We ran r²SCAN on Sc on Si's site next to Si on C's site in 4H-SiC (P63mc) (4H polytype, charge 0, C3v symmetry) and found that its average distance between the defect Si atom and 3 neighboring Si atoms is 2.168 Å and its net spin magnetic moment is 1 μ_B.
We ran r²SCAN on a native silicon interstitial in beta-Si₃N₄ (C_3h geometry, charge q = -3) and found that its average distance between the defect Si atom and 3 neighboring Si atoms is 2.341 Å and its net spin magnetic moment is 1 μ_B.